Calculated properties

With r²SCAN, we obtain for an In atom (neighbours O at 2.12, 2.13, 2.27 and 2.28 Å; nearest metal Ga at 3.02 Å; 3.41 Å from the defect) with the most spin in its sphere at an O vacancy holding one H (charge 0; as H on metal; the missing O was bonded to 2 In and 1 Ga; nearest metals Ga at 1.7 Å, In at 2.7 Å, Zn at 3.3 Å, Ga at 3.3 Å and In at 3.4 Å) in InGaZnO4 (amorphous, low density, 4.75 g/cm³) (remark: a learned potential made the glass) a net s spin on the atom (in its PAW sphere) of 0.221 electrons, a net p spin on the atom (in its PAW sphere) of 0.102 electrons and a net d spin on the atom (in its PAW sphere) of -0.003 electrons.
With detailed balance with unit sticking on rev-vdW-DF2, we obtain for SiH3I adsorbed on C49 TiSi2(021) with Si termination (a < c < b setting) (remark: this method missed its lab check on binding energies; some starts fell apart, so it may be short-lived) a log10 of the desorption rate constant in s⁻¹ (200 °C) of 12.6, a log10 of the desorption rate constant in s⁻¹ (300 °C) of 13.1 and a log10 of the desorption rate constant in s⁻¹ (400 °C) of 13.5.
With r2SCAN-D4//ωB97X-D3(BJ), we obtain for F atom loss from gaseous NiOF to form NiO (remark: not checked against measurements; the double hybrid and the other functionals disagree) a bond dissociation energy at 0 K of 4.71 eV.
With rev-vdW-DF2, we obtain for an ordered monolayer of the carboxylic acid C13H26O2 (R-COOH → RCOO* + ½ H2, R = dodecyl) on adsorbate-free Ru(0001) surface (molecular coverage 3.97 nm⁻², 1 per periodic cell) (remark: this kind of calculation missed its lab check; such changes were mostly too negative) a change in work function on coating of -1.70 eV.